reaction Ir(cod)* → Ir* + cod* on Ir(211), cod: 1,5-cyclooctadiene
functional: harmonic transition-state theory on rev-vdW-DF2
remark: this method missed its lab check on barriers; only an estimate, as no saddle converged
log10 of the forward rate constant in s⁻¹ (200 °C): -0.6
log10 of the forward rate constant in s⁻¹ (300 °C): 1.8
log10 of the forward rate constant in s⁻¹ (400 °C): 3.4
log10 of the backward rate constant in s⁻¹ (300 °C, per site at unit coverages): 3.5

an isolated pair of neutral La and Ir atoms, lowest electronic state found, relative to the separate atoms
functional: scalar-relativistic r2SCAN
remark: not checked against measurements; r2SCAN's free La atom has a configuration that isn't the lowest in ωB97M-V; lacks spin-orbit coupling, which matters here
interaction energy (1.1 Å apart): 194.2 eV
interaction energy (1.2 Å apart): 117.5 eV
interaction energy (1.3 Å apart): 70.04 eV
interaction energy (1.4 Å apart): 40.26 eV
interaction energy (1.5 Å apart): 21.45 eV
interaction energy (1.6 Å apart): 9.566 eV

reaction CoCp(CO)2* → CoCp(CO)* + CO* on Si-terminated CoSi2(111)
functional: RPBE//rev-vdW-DF2
activation barrier from the adsorbed reactant: 1.04 eV
energy of the transition state relative to the gas-phase reactant: 1.09 eV

the gas-phase dissociation TaOCl2⁺ → TaCl2 + O⁺
functional: ωB97M-V//ωB97X-D3(BJ)
remark: not checked against measurements; a ground state's spin is unsure
dissociation energy at 0 K: 13.09 eV

InGaZnO4 (R3m) with Ti on 11.1% of the In sites (1.4×10²¹ cm⁻³), crystal with Ga and Zn in separate layers, periodic array of neutral dopants, at the undoped r2SCAN lattice, no spin-orbit coupling
functional: r²SCAN
remark: not checked against measurements; its carriers are neither clearly free nor bound
mean energy of the second-lowest minority-spin Ti d level in the conduction band (above the valence band edge): 4.45 eV
bottom of the second-lowest minority-spin Ti d level in the conduction band (above the valence band edge): 4.25 eV
top of the second-lowest minority-spin Ti d level in the conduction band (above the valence band edge): 4.64 eV
filling of the second-lowest minority-spin Ti d level in the conduction band: 0.0 %
share on Ti of the second-lowest minority-spin Ti d level in the conduction band: 66 %

the gas-phase dissociative electron attachment e⁻ + BHMeCl → BHMe + Cl⁻
functional: B2GP-PLYP-D3(BJ)//ωB97X-D3(BJ)
remark: not checked against measurements
thermochemical threshold energy at 0 K: 1.77 eV

ferroelectric t-BaTiO3(001) (P4mm) between (001)-oriented iridium plates with no voltage across them, 17 cation planes thick, ending in BaO, fcc Ir strained to fit the film, abrupt single-domain model, at the interface that the polarization points away from
functional: r2SCAN+rVV10
remark: not checked against measurements
distance from the film's outermost cations to the electrode's first plane: 2.71 Å
buckling of the electrode's first plane: 0.27 Å
Bader charge of the nearer half of the electrode: 0.36 e/nm²
mean Bader charge of the film's outermost O: -1.18 e
greatest height of the film's O beyond its outermost cations: 0.52 Å

gas-phase dissociative ionization e⁻ + SiH3(OMe) → SiH3 + OCH3⁺ (rearranged) + 2 e⁻
functional: CCSD(T)//ωB97X-D3(BJ)
remark: not checked against measurements
thermochemical threshold energy at 0 K: 11.87 eV

an isolated pair of neutral I and Re atoms, lowest electronic state found, head-on collision, by centre-of-mass energy
functional: scalar-relativistic r2SCAN
remark: not checked against measurements
distance of closest approach (at 300 eV): 1.012 Å
distance of closest approach (at 1000 eV): 0.756 Å
distance of closest approach (at 3000 eV): 0.557 Å

gas-phase negative ion formation via e⁻ + AlBr2 → AlBr + Br⁻
functional: ωB97M-V//ωB97X-D3(BJ)
remark: not checked against measurements
thermochemical threshold energy at 0 K: -1.10 eV

substitutional Ge at the Rh site 0.2 Å below the Al/Rh-terminated RhAl(110) surface
functional: RPBE on rescaled rev-vdW-DF2 geometries
remark: the same calculation in rev-vdW-DF2 missed its lab check on pure metals
substitution energy (Ge taken from solid Ge, Rh returned to solid Rh): 1.50 eV
segregation energy (from the like site 4.3 Å deep, negative if this site is favored): -2.09 eV

the aqueous oxidation of the Si-Si bond of Si(OH)F2-SiH3 (a cluster model of silicon) by H2O2, 3 further explicit waters, etchant at 1 mol/L, multistep oxidation
functional: PBE0-D3(BJ)/SMD//B3LYP-D4
remark: this method missed its lab check; in ωB97M-V/SMD it lies below a neighboring minimum, so is no barrier from that side
Gibbs energy of the first transition state relative to the separated reactants (Si-O forms and H transfer, 25 °C): 41.2 kJ/mol

amorphous WO3 with 4.1 OH per nm² (a model of tungsten's native oxide), reaction O-H* + Si(nPr)(OMe)3 → O-Si(nPr)(OMe)2* + MeOH (Si(nPr)(OMe)3 = trimethoxy(propyl)silane), 1.46 nm² cell, gas at 10 Pa
functional: transition-state theory on r2SCAN+rVV10
remark: this method missed its lab check on sticking probabilities; a higher saddle may lie on the way; an upper limit; no saddle was found; one patch of a glass that a learned potential made
log10 of the reaction probability per collision (250 °C): 0.0

the gas-phase dissociation SnH3(NCO)⁻ → SnH2(NCO)⁻ + H
functional: ωB97M-V//ωB97X-D3(BJ)
remark: not checked against measurements
dissociation energy at 0 K: 1.00 eV

InGaZnO4 in the amorphous state, O atom (bonded to 2 In, 1 Ga and 1 Zn; 3.15 Å from the defect) at an O vacancy holding two H (charge 0; as two H on metals; the missing O was bonded to 1 Ga and 3 Zn; nearest metals Zn at 1.7 Å, Zn at 1.9 Å, Zn at 2.5 Å, Ga at 3.1 Å and In at 3.4 Å)
functional: LAK on r2SCAN geometries
remark: such values missed their lab check; a learned potential made the glass
quadrupole coupling C_Q of ¹⁷O: -2.85 MHz

SiClF2_ad → SiClF_ad + F_ad on IrSi (011) (Si-terminated, axes b < a < c)
functional: harmonic transition-state theory on r2SCAN+rVV10//rev-vdW-DF2
remark: the same calculation in rev-vdW-DF2 missed its lab check on barriers
log10 of the forward rate constant in s⁻¹ (200 °C): 9.6
log10 of the forward rate constant in s⁻¹ (300 °C): 10.1
log10 of the forward rate constant in s⁻¹ (400 °C): 10.4
log10 of the backward rate constant in s⁻¹ (300 °C, per site at unit coverages): 5.8